First-principles data

formula	symmetry	case	theory	remark	result
1T-hafnium disulphide	#164	interstitial W atom, with the pure elements as reservoirs	HSE06 hybrid DFT	a lower state may be missing; a hybrid suits this metal reservoir poorly; not checked against measurements	formation energy in the 0 charge state with the Fermi level at the valence band maximum 2.45 eV
an S vacancy with added H near the interface of amorphous HfO2 on monolayer MoS2	-	1.5 Å into the monolayer MoS2 from interface 1	r²SCAN+rVV10	one site in one model; shallow levels aren't counted; the passivant doesn't stay bonded at the defect; its depth differs with its charge; a broken-symmetry spin state	energetically favored charge state with E_F at the top of the valence band of monolayer MoS2 1 e; q_stable (E_F = E_CBM of monolayer MoS2) -1 e
aniline adsorbed on GaN(0001), with three F for every four top Ga atoms	-	coverage 0.95 per nm², intact	ωB97M-V//r²SCAN+rVV10	not checked against measurements; the slab has an unscreened polarization field; a bond of the surface opens	energy of adsorption, negative when adsorption is favorable -3.20 eV
hydroxylated α-Al2O3(0001), with 15.3 bridging OH per nm²	-	band of the scissor of CH2 bonded to C and Ru (one mode per cell) at the reacting site after the step Ru(dmbd)(CO)3 → Ru(dmbd)(CO)2* + CO (dmbd = 2,3-dimethylbutadiene), 1.4 nm² cell	DFT (PBEsol)	such values missed their lab check in r2SCAN+rVV10; the product may have lower forms	band position (harmonic approximation) 1429 1/cm
MoSi2 (molybdenum disilicide)	#139	Y incorporated on the Si sublattice	RPBE on r²SCAN geometries	not checked against measurements; may not be converged with the cell's size	dissolution energy of Y with elemental bulk Y and Si as reference states 2.99 eV
homogeneous gas-phase protolytic reaction between WCl5 and HBr producing WBrCl4 and HCl	-	-	ωB97X-D3(BJ)	-	S(TS) − S(separated reactants) at 298 K and 1 bar on the doublet spin surface -146.3 J/(mol K); ΔZPE‡ (doublet, relative to separated reactants) -1.9 kJ mol⁻¹
amorphous Ga-Zn oxide (Ga:Zn = 1:5)	-	nearest metal to an H on metal at an O vacancy holding one H (charge -1; with two electrons trapped on metals)	LAK ΔSCF on r²SCAN geometries	not checked against measurements; a learned potential made the glass; some sites may ionize in a larger cell; some sites aren't minima in HSE06; most sites are probably less stable than at charge +1	site-to-site variation (1σ) in the Zn 2p core-level shift across the 19 sites where the atom in question is Zn 0.29 eV
c-indium(III) oxide	-	Mo–vacancy complex (Mo_In–v_In), on the In site with 6 O neighbours at a mean 2.18 Å and the In site with 6 O neighbours at a mean 2.19 Å, net spin 1 μB at charge +1 and 0 μB at charge 0	DD-r²SCAN	one charge is never the lowest (negative U); the host also self-traps holes; such values missed their lab check	vertical transition energy for radiative hole capture, initial charge state 0 0.49 eV; E_opt (vertical), hole photoionization to the valence band from charge +1 2.84 eV
hydroxylated α-cristobalite SiO2(101) with 4.9 single silanols per nm²	-	reaction O-W(NtBu)2(NMe2)* + O3 → O-W(NtBu)2(NMeCH2-OOOH)* (oxidant's insertion; following O-H* + W(NtBu)2(NMe2)2 → O-W(NtBu)2(NMe2)* + HNMe2; the grafted W is bonded to one O of the surface), 1.63 nm² cell	r²SCAN+rVV10	not checked against measurements; an electron probably moves on adsorption; the surface has already gained unpaired spins	adsorption energy of the reactant before it reacts (negative values mean binding) -1.14 eV
CuAu-I ordered InGaAs2	P-4m2	Be on Ga's site next to interstitial H, In and Ga in alternate (001) planes (the real alloy is mostly random), charge 0, Cs symmetry, local vibrational mode: the highest of 6, mainly a stretch of As-H	r2SCAN meta-GGA	the cell may be too small	mode kinetic energy fraction on the defect H 0.99; inclination to the c axis of the motion of the hydrogen atom in the defect 52 °
amorphous CaMgSi2O6	-	reaction Mg-O + NH3 → Mg-NH2 + H-O of one molecule with one Mg-O bond, at one 1.96 Å bond picked as typical, with the attacked Mg bonded to 4 O, and the leaving O to 1 Si, 1 Mg and 1 Ca at angles of 104° and 127° to the bond	r²SCAN+rVV10	barely checked against measurements; a learned potential made the glass; other bonds change too; probably about 0.2 eV too low, to judge by coupled cluster on molecules; the search is unsure in glasses with a metal; the attacked bond doesn't fully break	barrier height ΔE‡ relative to the infinitely separated molecule and glass 1.67 eV
HF2⁻-mediated Sn–O bond scission in the SnO2 model cluster Sn(OH)3-OSn(OH)3 in water	-	3 further explicit waters, etchant at 1 mol/L, a path on which the metal first binds the new group	ωB97M-V/SMD//B3LYP-D4	this method missed its lab check; the metal has fewer neighbors than in many solids, so may react far more easily than its film; the metal may hold too few waters; ωB97M-V's barriers on metals are below measured ones; forms with a further bridge, which can be much lower, were left out	Gibbs free energy barrier at 25 °C (largest rise from the reactants or any preceding minimum) 53.7 kJ mol⁻¹; log10 of the pseudo-first-order Eyring rate constant per bond in s⁻¹ at 25 °C and 1 mol/L etchant 3.4